First-principles data

Hf₄AlC₂Te (P6̄m2, hexagonal), V_{Hf} (q = 0) (site 1 of 2), relative to the pure elements, supercell of 32 atoms
functional: r2SCAN
defect formation energy: 3.48 eV

NaBa₃SbO₆ (R3̄c, rhombohedral), Na_{Ba} (q = 0), relative to the pure elements, supercell of 44 atoms
functional: PET-OMat-S+D3(BJ) (machine-learned potential)
defect formation energy: 3.50 eV

Zn₃Ga₂Si₃N₈ (Cmm2, orthorhombic), V_{N} (q = 0) (next to 1 Ga, 1 Si and 2 Zn), relative to the pure elements, supercell of 32 atoms
functional: MACE-MPA-0+D3(BJ) (machine-learned potential)
defect formation energy: 2.48 eV

Ca₂Cu₄ZnSi₃ (P4̄m2, tetragonal), Zn_{Cu} (q = 0) (site 2 of 3), relative to the pure elements, supercell of 30 atoms
functional: N12
remark: doubtful: it includes the strain energy of another functional's geometry
defect formation energy: 0.01 eV

Mg2AgGeTe4 (I-42m), neutral Ag vacancy, 32-atom cell, from the pure elements
functional: r2SCAN
defect formation energy: -0.04 eV

Y₄AsPSe₂ (P2/m, monoclinic), V_{Y} (q = 0) (next to 1 As, 2 P and 3 Se), relative to the pure elements, supercell of 32 atoms
functional: MS1
remark: doubtful: it includes the strain energy of another functional's geometry
defect formation energy: 2.55 eV

MoAl₁₂ (Im3̄, cubic), Al_{Mo} (q = 0), Mo-rich environment, 52 atoms per supercell
functional: r²SCAN+SOC
remark: doubtful: it includes the strain energy of another functional's geometry
defect formation energy: 2.41 eV

ZrGaAl₂ (I4/mmm, tetragonal), V_{Al} (q = 0), relative to the pure elements, supercell of 36 atoms
functional: PET-OMAD-S (machine-learned potential)
defect formation energy: 2.22 eV

W2TiMoS8 (Pmm2), neutral H interstitial, 24-atom cell, from the pure elements
functional: LDA
remark: doubtful: it includes the strain energy of another functional's geometry
defect formation energy: -0.40 eV

SrLaRu₂Si₂ (P4mm, tetragonal), Ru_{La} (q = 0), relative to the pure elements, supercell of 24 atoms
functional: PET-OMat-S (machine-learned potential)
defect formation energy: 3.57 eV

GaAlB₂P₄ (Pm, monoclinic), V_{P} (q = 0) (site 2 of 4), relative to the pure elements, supercell of 64 atoms
functional: PBEsol
defect formation energy: 3.61 eV

Hf₃ZrC₂Sn₂ (P3m1, trigonal), V_{C} (q = 0) (next to 3 Hf and 3 Zr), relative to the pure elements, supercell of 32 atoms
functional: MACE-MPA-0 (machine-learned potential)
defect formation energy: 3.17 eV